monoclinic HfO2 (P21/c), In on Hf's site next to a vacancy of O, charge -2, spin 1/2, on the O site with 3 Hf at a mean 2.08 Å, about C1 symmetry, nucleus: In with 3 O at 2.17 to 2.36 Å, part of the defect, 3.06 Å from the atom with the most spin | r²SCAN on HSE06 geometries | net spin on the atom (in its Voronoi cell) 0.047 electrons
interstitial N at the Σ5 (210)[001] symmetric tilt grain boundary in CsCl-type RuAl, 2.51 solute atoms per nm² | LAK + Landauer transport (remark: the same calculation in r2SCAN missed its lab check on pure metals' clean boundaries; may not be converged) | specific resistance added to the clean boundary's 0.7 fΩ m² | specific resistance 2.65 fΩ m² | mean electron reflection probability 77.9 % | Landauer conductance per area 0.2938 ×10¹⁵ S/m²
interstitial O₂ molecule in a-InGaO with In:Ga = 1:1, void-adjacent site where it sits as triplet O₂ in charge state 0, neither O bonded to a metal, EF at the CBM, relative to O₂ gas | r2SCAN (remark: a learned potential made the glass; not checked against measurements, and a related check on crystals missed; without dispersion; one site in one model) | formation energy (charge 0) 1.35 eV | formation energy (charge -1) 0.69 eV | formation energy (charge -2) 0.19 eV
perovskite-phase CaZrO₃, orthorhombic Pnma, pseudocubic axes a ≤ b ≤ c, single domain at 0 K, cell clamped at its zero-stress geometry | LDA | static permittivity along a 52.5 | static permittivity along b 28.1 | static permittivity along c 28.1
an As dangling bond (backed by two Ga and one Al) near the interface of Al2O3 on As-terminated GaAs(001), 1.0 Å into the GaAs from interface 2, the lower As-terminated (001) face of GaAs against Al2O3, total charge +1, reaction: As-H + H on an anion → bare As + H2 | HSE06 (remark: one path at one site in one model; the bonds that change differ from those named; an end point may not be fully relaxed; more than one step, with one saddle converged; not checked against measurements) | reverse barrier 2.12 eV
amorphous In-Ga-Zn oxide (In:Ga:Zn = 1:1:2), Ga atom (bonded to 4 O; 3.67 Å from the defect) at interstitial H (charge -1; as a hydroxyl; nearest metals Zn at 2.5 Å, Zn at 2.5 Å, Zn at 2.6 Å, Ga at 2.7 Å and In at 2.8 Å) | r2SCAN (remark: such values missed their lab check; a learned potential made the glass; metals trap two of the electrons, and in HSE06 such forms are almost never as stable as charge +1; includes a lasting rearrangement of the glass) | quadrupole coupling C_Q of ⁷¹Ga -16.1 MHz | field-gradient asymmetry η 0.16
clean (0001) facet of Ru, reaction HfCl4 → HfCl3* + Cl* at a full inhibitor layer of diethyl sulfide (bound by Et2S → C2H5S* + C2H5*; 2.5 per nm²), 1.57 nm² supercell, gas pressure 10 Pa | transition-state theory on rev-vdW-DF2//r²SCAN+rVV10 (remark: not checked against measurements; the inhibitors move aside, over an unknown barrier; with estimated vibrations) | Arrhenius activation energy of the reaction from the adsorbed state (250 °C) 0.81 eV | log10 of the rate constant of the reaction from the adsorbed state in s⁻¹ (250 °C) 5.3 | log10 of the reverse rate constant in s⁻¹ (250 °C) 12.0 | log10 of the forward rate per site in s⁻¹, ignoring the reverse reaction (250 °C) 4.0
bare β-Si3N4(0001), band of the symmetric C-H stretch of CH2 bonded to C and N (one mode per cell) at the reacting site after the step Hf(NEtMe)4 → Hf(NEtMe)3* + NEtMe*, 1.5 nm² cell | rev-vdW-DF2 (remark: not checked against measurements; the product may have lower forms) | infrared intensity (per cell, field normal to the surface) 0.0 km/mol
the aqueous cleavage of the P-O bond of PO(OH)2-OPO(OH)2 (a cluster model of phosphosilicate glass) by water, 3 further explicit waters, in pure water, direct path with no adduct | PBE0-D3(BJ)/SMD//B3LYP-D4 (remark: this method missed its lab check; the change with temperature is unreliable) | log10 of the Eyring rate per bond in s⁻¹ (80 °C, in pure water) -3.2 | log10 of the Eyring rate per bond in s⁻¹ (160 °C, in pure water) -0.2
clean Si(001)-2×1, reaction Ge (second layer) + Si (top layer) → Ge (top layer) + Si (second layer) (direct exchange between the top two layers; the two bonded atoms swap places directly, with no adatom or vacancy to help), 2.36 nm² cell | transition-state theory on rev-vdW-DF2//r²SCAN+rVV10 (remark: not checked against measurements; a bare dimer is flat rather than buckled in some state) | log10 of the rate constant of crossing the barrier in s⁻¹ (400 °C) 3.4 | log10 of the rate constant of crossing the barrier in s⁻¹ (600 °C) 5.7 | log10 of the rate constant of crossing the barrier in s⁻¹ (800 °C) 7.1 | log10 of the rate constant of crossing the barrier in s⁻¹ (1000 °C) 8.1
clean NiAl(110), N atom (bonded to 2 H and N, and to Al of the surface) of intact adsorbed N2H4, areal coverage of 1.08 per square nanometer | PBEsol ΔSCF on r²SCAN+rVV10 geometries (remark: not checked against measurements) | core-level N 1s binding-energy shift (relative to N bonded to 2 H and N in gaseous N2H4, after adding the adsorbate-free surface's work function) -0.34 eV
Mo (Im3̄m, cubic), (211) surface, Mo atom 2.37 Å beneath the top atom of a relaxed 1×1 slab, 15.4 Å thick, cleaved across a 1.29 Å interlayer gap | r2SCAN | outward displacement from the bulk site 0.02 Å | lateral displacement from the bulk site 0.04 Å | Bader charge 0.10 e | shortest Mo-Mo distance 2.506 Å
amorphous In-Ga-O with In:Ga = 1:5, O atom (bonded to 3 Ga; 2.84 Å from the defect) at an O vacancy holding one H (charge +1; as H on metal; the missing O was bonded to 1 In and 2 Ga; nearest metals Ga at 1.8 Å, In at 2.2 Å, Ga at 2.3 Å, Ga at 3.4 Å and Ga at 3.7 Å) | r2SCAN (remark: such values missed their lab check; a learned potential made the glass) | quadrupole coupling C_Q of ¹⁷O 5.86 MHz | field-gradient asymmetry η 0.27
Σ11 (7 7 10)/(1 1 14)[1-10] asymmetric tilt grain boundary in bcc W | r2SCAN | radius of the largest interstitial hole, to the nearest nucleus 2.33 Å
amorphous phase of In-Ga-Zn-O with 1:2:1 cation stoichiometry, 99 O atoms, non-defective cell, melt-quench realization 1 | r2SCAN (remark: not checked against measurements; a learned potential made the glass) | mean initial-state O 1s binding-energy shift (of the 4 bonded to 2 In and 2 Ga, relative to the mean of all) 0.24 eV | mean initial-state O 1s binding-energy shift (of the 3 bonded to 2 In, 1 Ga and 1 Zn, relative to the mean of all) 0.02 eV | mean initial-state O 1s binding-energy shift (of the 14 bonded to 1 In and 2 Ga, relative to the mean of all) 0.15 eV | mean initial-state O 1s binding-energy shift (of the 9 bonded to 1 In, 2 Ga and 1 Zn, relative to the mean of all) 0.11 eV | mean initial-state O 1s binding-energy shift (of the 3 bonded to 1 In and 3 Ga, relative to the mean of all) 0.08 eV | mean initial-state O 1s binding-energy shift (of the 10 bonded to 1 In, 1 Ga and 1 Zn, relative to the mean of all) -0.32 eV
gas-phase reaction Se(OMe)2 + H2O → Se(OH)(OMe) + MeOH | PBE0-D3(BJ) | magnitude of the transition state's imaginary frequency 137 cm-1 | O-H distance in the transition state (breaking bond) 1.608 Å | Se-O distance in the transition state (breaking bond) 2.150 Å | O-H distance in the transition state (forming bond) 1.000 Å | Se-O distance in the transition state (forming bond) 2.006 Å
Al₂O₃ (amorphous, 7.2 surface OH per nm²), surface O atom (bonded to H and 2 Al; donating an H bond to O; 2.5 Å below the adsorbate-free surface's top heavy atom) beside intact adsorbed SiF2, areal coverage of 0.90 per square nanometer | HSE06 ΔSCF on r²SCAN+rVV10 geometries (remark: its lab check passed, but had no case like this; one small patch, and a learned potential made the glass; the surface is metastable, as it has a lower form; a bond of the surface opens) | core-level O 1s binding energy (from the vacuum level of the adsorbate-free surface, calibrated to one measured line) 538.07 eV | core-level O 1s binding-energy shift (relative to the substrate's own line) 2.07 eV
amorphous phosphosilicate with a 1:8 phosphorus-to-silicon atom ratio (represented by Si₃₂P₄O₇₄), one Ne atom, single-cell bottleneck in a ring containing 6 silicon and 6 oxygen atoms, center-to-nearest-atom distance 2.25 Å in the pristine glass, closest approach 2.46 Å between Ne and O | rev-vdW-DF2 on r²SCAN+rVV10 geometries (remark: not checked against measurements; the glass is a bond-switching model; the top is approximate, as no saddle converged) | barrier to permeation (highest point of the easiest path through the glass, relative to the free gas) 0.65 eV | barrier to diffusion (highest point of the easiest path through the glass, relative to the lowest site) 0.74 eV
wurtzite AlN (P6₃mc, hexagonal), As on the Al site (As_Al), -3 charge state, S = 1/2, symmetry close to C1 | r²SCAN on HSE06 geometries (remark: this charge is never the stable one) | net spin on all the Al atoms 0.16 electrons | net spin on all the As atoms 0.44 electrons | net spin on all the N atoms 0.40 electrons
low-density amorphous InGaZnO₄ (5.53 g/cm³), O atom (bonded to 3 In and 1 Zn; 3.37 Å from the defect) at an O vacancy (charge +2; the missing O was bonded to 1 In, 1 Ga and 1 Zn; nearest metals Zn at 2.4 Å, In at 2.5 Å, Ga at 2.7 Å, Zn at 3.0 Å and In at 3.2 Å) | LAK on r²SCAN geometries (remark: such values missed their lab check; a learned potential made the glass) | quadrupole coupling C_Q of ¹⁷O -1.66 MHz
the aqueous oxidation of the Si-H bond of Si(OH)F2-H by HO2⁻, 3 further explicit waters, etchant at 1 mol/L, multistep oxidation | ωB97M-V/SMD//B3LYP-D4 (remark: this method missed its lab check; probably too high, as this functional overestimates saddles with a long O-O bond) | Gibbs energy of the second transition state relative to the separated reactants (H-O forms, Si-H breaks, O-O breaks and H transfer, 25 °C) 31.6 kJ/mol
bromine–indium neutral-atom pair in isolation, lowest-energy spin-unrestricted solution found | scalar-relativistic r²SCAN | expectation value of S² (0.3 Å apart) 2.00 | expectation value of S² (0.35 Å apart) 0.00 | expectation value of S² (0.4 Å apart) 2.00 | expectation value of S² (0.45 Å apart) 2.18 | expectation value of S² (0.5 Å apart) 2.33 | expectation value of S² (0.6 Å apart) 2.01
gas-phase dissociation InBr3(NCMe) → InBr3 + MeCN, NCMe: acetonitrile | B2GP-PLYP-D3(BJ)//ωB97X-D3(BJ) (remark: not checked against measurements) | bond dissociation energy at 0 K 0.89 eV
ZrO₂ in the tetragonal P42/nmc structure with Gd replacing 6.25% of the cations, charge-balanced by vacancies on 1.56% of the O sites, coherent with the (111) plane of the polar phase at -3% biaxial strain, in its own most stable orientation, one SQS supercell (Zr₃₀Gd₂O₆₃) | LDA (remark: not checked against measurements; the tetragonal cell is distorted, and is tetragonal only on average) | shortest edge of the pseudocubic cell 5.043 Å | middle edge of the pseudocubic cell 5.056 Å | longest edge of the pseudocubic cell 5.094 Å